{"compound": "La2IrIn8", "space_group": "P4/mmm", "system": "neutral In-on-La antisite, 33-atom cell, from the pure elements", "method": "r²SCAN", "defect formation enthalpy ΔH_f [eV]": 3.2}
{"compound": "cesium aluminum antimonide (Cs6AlSb3)", "space_group": "#11", "system": "Sn_Sb (8-fold site), 1 out of 12", "method": "PBEsol", "total magnetic moment per cell [μ_B]": 1, "largest local spin magnetic moment μ_spin [μ_B]": 0.202}
{"compound": "Ag2ZnSiO4", "space_group": "Pc", "system": "Ni substituting for Si, 1 in 4", "method": "r²SCAN", "total magnetic moment per cell [μ_B]": 4, "largest local spin magnetic moment μ_spin [μ_B]": 1.964}
{"compound": "Sc4AsSbBi2", "space_group": "#10", "method": "SOGGA", "average DOS within approximately ±0.4 eV of the Fermi level [states/eV per atom]": 0.265}
{"compound": "ordered GaSe0.5S0.5", "space_group": "#10", "system": "nanosheet, 2-layer slab", "method": "r2SCAN+D3(BJ)", "m_e* [m0]": 0.22}
{"compound": "MgScNb2N4", "space_group": "P2/m", "system": "C substituting for N (next to 2 Mg, 3 Nb and 1 Sc), 1 in 16", "method": "PBEsol", "remark": "doubtful: the cells may differ in a second way, such as a distortion that only some of them made, so their differences needn't come from the stated change", "average DOS within approximately ±0.4 eV of the Fermi level [states/eV per atom]": 0.260}
{"compound": "B2 IrAl", "space_group": "Pm-3m", "system": "Mg substituting for Al, 1 in 16", "method": "AM05", "average DOS within approximately ±0.4 eV of the Fermi level [states/eV per atom]": 0.229}
{"compound": "potassium titanium tantalum oxide (K3TiTa2O9)", "space_group": "#164", "system": "V_Ta^×, 30-atom host supercell, chemical potentials taken from the elemental phases", "method": "HSE06", "remark": "doubtful: it includes the strain energy of another functional's geometry", "defect formation enthalpy ΔH_f [eV]": 19.1}